DFT results

r2SCAN run on Al₂NiRh in P4/mmm finished: computed band-gap energy = 0.00 eV
SCAN run on ScLiC in F4̄3m finished: volume per atom = 12.4 A^3/atom
DD-r²SCANH run on AuTlI₂ in C2/m, +1% [001] uniaxial strain, lateral dimensions fixed finished: computed band-gap energy = 3.08 eV
HSE06 run on Ru₂ZrSi₂ in I4/mmm finished: density of states N(E) averaged over approximately E_F ± 0.2 eV = 0.252 states/eV per atom